{"compound": "alpha-Al₂O₃", "system": "hafnium at the aluminum position adjacent to calcium at the aluminum position, charge -1, spin 1/2, about C3 symmetry, nucleus: O with 4 Al at 1.86 to 1.98 Å, 3.41 Å from the atom with the most spin, mean of 3 alike", "method": "HSE06", "principal ¹⁷O hyperfine value (smallest in size) [MHz]": -7.73, "principal ¹⁷O hyperfine value (middle in size) [MHz]": -7.75, "principal ¹⁷O hyperfine value (largest in size) [MHz]": -10.5, "core-polarization part of the isotropic ¹⁷O hyperfine coupling [MHz]": 0.38}
{"compound": "m-ZrO₂", "system": "yttrium at the zirconium position adjacent to tantalum at the zirconium position, charge -1, spin 1/2, about C1 symmetry, nucleus: O with 1 Zr at 2.01 Å, 1 Ta at 2.03 Å and 1 Y at 2.29 Å, 2.03 Å from the atom with the most spin", "method": "HSE06", "principal ¹⁷O hyperfine value (smallest in size) [MHz]": -0.16, "principal ¹⁷O hyperfine value (middle in size) [MHz]": 7.54, "principal ¹⁷O hyperfine value (largest in size) [MHz]": 8.40, "core-polarization part of the isotropic ¹⁷O hyperfine coupling [MHz]": 0.06}
{"compound": "monoclinic HfO₂", "system": "lanthanum at the hafnium position adjacent to carbon at the oxygen position, charge +2, spin 1/2, on the O site with 3 Hf at a mean 2.08 Å, about C1 symmetry, nucleus: O with 4 Hf at 2.10 to 2.23 Å, 2.65 Å from the atom with the most spin", "method": "HSE06", "principal ¹⁷O hyperfine value (smallest in size) [MHz]": -7.90, "principal ¹⁷O hyperfine value (middle in size) [MHz]": -7.93, "principal ¹⁷O hyperfine value (largest in size) [MHz]": -16.7, "core-polarization part of the isotropic ¹⁷O hyperfine coupling [MHz]": 1.97}
{"compound": "HfZrO₄", "space_group": "Pc", "system": "titanium at the hafnium position adjacent to aluminum at the zirconium position, polar orthorhombic phase, Hf and Zr in alternate (001) planes, charge -2, spin 1/2, about C1 symmetry, nucleus: O with 1 Ti at 2.02 Å and 2 Zr at 2.03 to 2.15 Å, 2.02 Å from the atom with the most spin", "method": "HSE06", "principal ¹⁷O hyperfine value (smallest in size) [MHz]": 1.76, "principal ¹⁷O hyperfine value (middle in size) [MHz]": 4.24, "principal ¹⁷O hyperfine value (largest in size) [MHz]": 4.76, "core-polarization part of the isotropic ¹⁷O hyperfine coupling [MHz]": -0.89}
{"compound": "α-quartz SiO₂", "system": "sulfur at the oxygen position adjacent to hafnium at the silicon position, charge +1, spin 1/2, about C1 symmetry, nucleus: O with 2 Si at 1.62 Å, 3.25 Å from the atom with the most spin", "method": "HSE06", "principal ¹⁷O hyperfine value (smallest in size) [MHz]": -5.16, "principal ¹⁷O hyperfine value (middle in size) [MHz]": -5.18, "principal ¹⁷O hyperfine value (largest in size) [MHz]": -11.4, "core-polarization part of the isotropic ¹⁷O hyperfine coupling [MHz]": 1.43}